Calculated properties

a-SiO2 with an OH site density of 4.1 sites/nm², reaction O-[C8H11O2Si]* + Ru(EtCp)2 → O-Ru(EtCp)* + [C8H11O2Si]EtCp (Ru(EtCp)2 = bis(ethylcyclopentadienyl)ruthenium) at a full inhibitor layer of trimethoxy(phenyl)silane (bound by SiPh(OMe)3 + H* → SiC8H11O2* + CH4O; 2.1 per nm²), in-plane cell area 1.45 nm², pressure of the gas 10 Pa
functional: transition-state theory on rev-vdW-DF2//r2SCAN+rVV10
remark: not checked against measurements; a higher saddle may lie on the way; from a constrained structure, not a true saddle; one patch of a glass that a learned potential made; the separated products may be too high; the slab has a lower form; with estimated vibrations
log10 of the net rate per site in s⁻¹, ignoring competing reactions (150 °C): -43.4
log10 of the net rate per site in s⁻¹, ignoring competing reactions (250 °C): -35.8
log10 of the net rate per site in s⁻¹, ignoring competing reactions (350 °C): -30.5